First-principles data

formula & functional & remark & result \\
\hline
film of hexagonal PtSb(10-10) on cubic Li2Se(111) & r2SCAN+rVV10 with HSE06 band edges & this method failed a lab check: a barrier's change between two metals on one substrate & φ_Bn 2.55 eV; φ_Bp 1.12 eV \\
Ca on top of Ge(110) & r2SCAN with HSE06 band edges & - & φ_Bn 0.561 eV; φ_Bp 0.0918 eV \\
film of cubic SrMg(110) on cubic SrF2(111), lattice match 4 & r2SCAN+rVV10 with HSE06 band edges & this method failed a lab check: a barrier's change between two metals on one substrate & φ_Bn 1.63 eV; φ_Bp 7.44 eV \\
amorphous Al0.7La0.3O1.5 on GaN & r2SCAN with hybrid band edges & a learned potential made the glass; this method failed a lab check: barrier for electrons & conduction band offset (Al0.7La0.3O1.5 relative to GaN) 2.44 eV \\
Ga on top of BeTe(001) & r2SCAN with HSE06 band edges & this method failed a lab check: a barrier's change between two contacts on one III–V crystal; this method failed a lab check: a barrier's change between two nitrides or other such compounds on Si or Ge & φ_Bn 1.64 eV; φ_Bp 0.766 eV \\
film of hexagonal WC(10-10) on cubic Ge(100) & r2SCAN+rVV10 with HSE06 band edges & this method failed a lab check: a barrier's change between two metals on one substrate & φ_Bn 0.589 eV; φ_Bp 0.0820 eV \\
film of cubic TaIr3(100) on zinc-blende BeTe(100), lattice match 2 & r2SCAN+rVV10 with HSE06 band edges & this method failed a lab check: a barrier's change between two metals on one substrate & φ_Bn 2.24 eV; φ_Bp 0.148 eV \\
film of cubic LuPd(110) on cubic NaCl(110) & r2SCAN+rVV10 with HSE06 band edges & this method failed a lab check: a barrier's change between two metals on one substrate & φ_Bn 1.10 eV; φ_Bp 5.59 eV \\
film of rhombohedral Pt3Te4(0001) on monoclinic HfO2(10-1) & r2SCAN+rVV10 with HSE06 band edges & this method failed a lab check: a barrier's change between two metals on one substrate & φ_Bn 3.20 eV; φ_Bp 2.46 eV \\
P6/mmm BaAg5(11-21) on P63mc AlN(11-20) & r2SCAN+rVV10 with HSE06 band edges & this method failed a lab check: a barrier's change between two metals on one substrate & φ_Bn 2.63 eV; φ_Bp 3.01 eV \\
film of body-centered tetragonal In(001) on rock-salt MgO(100) & r2SCAN+rVV10 with HSE06 band edges & this method failed a lab check: a barrier's change between two metals on one substrate & φ_Bn 3.74 eV; φ_Bp 2.96 eV \\
film of orthorhombic Mo2C(010) on c-BN(110) & r2SCAN+rVV10 with HSE06 band edges & this method failed a lab check: a barrier's change between two metals on one substrate & φ_Bn 3.26 eV; φ_Bp 2.53 eV \\
film of bcc W(111) on fluorite CaF2(111) & r2SCAN+rVV10 with HSE06 band edges & this method failed a lab check: a barrier's change between two metals on one substrate & φ_Bn 3.32 eV; φ_Bp 6.17 eV \\
P-6m2 NbN(10-10) on P42/mnm TiO2(100) & r2SCAN+rVV10 with HSE06 band edges & this method failed a lab check: a barrier's change between two metals on one substrate & φ_Bn 1.29 eV; φ_Bp 2.08 eV \\
film of fcc Pt(110) on monoclinic PrCuS2(001), lattice match 2 & r2SCAN+rVV10 with HSE06 band edges & this method failed a lab check: a barrier's change between two metals on one substrate; 4f levels left out & φ_Bn 1.23 eV; φ_Bp 0.830 eV \\
film of cubic TbHg(100) on 4H SiC(11-20) & r2SCAN+rVV10 with HSE06 band edges & this method failed a lab check: a barrier's change between two metals on one substrate; 4f levels left out & φ_Bn 1.97 eV; φ_Bp 1.17 eV \\
La on top of AlSb(001) & r2SCAN with HSE06 band edges & this method failed a lab check: a barrier's change between two contacts on one III–V crystal; this method failed a lab check: a barrier's change between two nitrides or other such compounds on Si or Ge & φ_Bn 0.433 eV; φ_Bp 1.14 eV \\
Pm-3m BaNbO3(100) on Fm-3m Ar(100) & r2SCAN+rVV10 with HSE06 band edges & this method failed a lab check: a barrier's change between two metals on one substrate & φ_Bn 1.23 eV; φ_Bp 9.18 eV \\
film of fcc Au(111) on trigonal SrMg2Sb2(0001) & r2SCAN+rVV10 with HSE06 band edges & this method failed a lab check: a barrier's change between two metals on one substrate & φ_Bn 0.715 eV; φ_Bp 0.579 eV \\
I4/mmm Gd2BiO2(001) on R-3m NaTmS2(10-14) & r2SCAN+rVV10 with HSE06 band edges & this method failed a lab check: a barrier's change between two metals on one substrate; 4f levels left out & φ_Bn 0.219 eV; φ_Bp 2.95 eV \\
Pm-3m TmAu(110) on Ia-3 In2O3(110) & r2SCAN+rVV10 with HSE06 band edges & this method failed a lab check: a barrier's change between two metals on one substrate; 4f levels left out & φ_Bn -0.377 eV; φ_Bp 2.98 eV \\
WSSe monolayer (S side down) contacted by TiC(100) & r2SCAN+rVV10 with HSE06 band edges & this method failed a lab check: a barrier's change between two contacts, against spectra & φ_Bn 0.593 eV; φ_Bp 1.34 eV \\
Fm-3m Al(100) on I41/a CaWO4(001), fit 2 & r2SCAN+rVV10 with HSE06 band edges & this method failed a lab check: a barrier's change between two metals on one substrate & φ_Bn 0.552 eV; φ_Bp 5.03 eV \\
WSe2 monolayer contacted by AuIn2(111) & r2SCAN+rVV10 with HSE06 band edges & this method failed a lab check: a barrier's change between two contacts, against spectra & φ_Bn 0.760 eV; φ_Bp 0.989 eV \\